{"compound": "a single Ni adatom on Cu(111)", "method": "RPBE", "remark": "the same calculation in r2SCAN+rVV10 missed its lab check on metal adatoms", "E_b of the adatom relative to the free atom (negative = bound) [eV]": -2.583}